DFT results

crystal, symmetry, method, result
C₃₂H₃₆N₂, "P-1, triclinic", HSE06, "calculated smallest direct band-gap energy E_g,dir 2.43 eV; calculated band gap in the presence of spin-orbit coupling 2.13 eV"
CaGeTe₂, "Pm, monoclinic", r2SCAN+rVV10, "calculated smallest direct band-gap energy E_g,dir 1.17 eV"
C₁₆H₂₀F₁₂O₄, "P-1, triclinic", HSE06, "calculated smallest direct band-gap energy E_g,dir 8.09 eV; calculated band gap in the presence of spin-orbit coupling 8.09 eV"
F₈HfHgLi₂, "I-4, tetragonal", r2SCAN, "calculated smallest direct band-gap energy E_g,dir 4.82 eV; calculated band gap in the presence of spin-orbit coupling 4.41 eV"
VNCl4, P-1, HSE06, "calculated smallest direct band-gap energy E_g,dir 2.72 eV; calculated band gap in the presence of spin-orbit coupling 2.62 eV"
O₈SrTeV₂, "C2/m, monoclinic", r2SCAN, "calculated smallest direct band-gap energy E_g,dir 2.16 eV; calculated band gap in the presence of spin-orbit coupling 1.79 eV"
MgSbAsO6, P-31c, HSE06, "calculated smallest direct band-gap energy E_g,dir 4.73 eV; calculated band gap in the presence of spin-orbit coupling 4.65 eV; calculated min. direct gap (incl. SOC) 4.73 eV"
La₂Rb₃Te₆U, "C2/m, monoclinic", HSE06, "calculated smallest direct band-gap energy E_g,dir 1.46 eV"